Simulation summary

[DFT-HSE06] 2H-SnS2: computed band gap E_g = 2.33 eV [expt.: band gap 2.21 eV (CdI2 type, single crystal, 300 K, indirect, allowed transitions, optical absorption)]